Computed values

Task: estimate the DFT-r2SCAN result for GaHfIrRh in I-4m2.
Answer: incompressibility 221 GPa

Q: What does DFT-r2SCAN give for CuLa2O12Se4 in P2_1/c?
A: The incompressibility is 52 GPa.

Task: estimate the r²SCAN+U+rVV10 result for Cr(NH3)2HP2O7·3H2O in P-1.
Answer: incompressibility 25 GPa

Task: estimate the DFT-r2SCAN result for Fe4Co3 in I4/mmm.
Answer: incompressibility 198 GPa

Task: estimate the DFT-r2SCAN result for CNb4Te5 in C2/m.
Answer: incompressibility 47 GPa

Task: estimate the r²SCAN+rVV10 result for La4P2Sn in Cmcm.
Answer: incompressibility 60 GPa

Q: What does DFT-r2SCAN give for B2O6Sr3 in C2/m?
A: The incompressibility is 89 GPa.

Task: estimate the DFT-r2SCAN result for Al7Y3Zn4 in C2/m.
Answer: incompressibility 86 GPa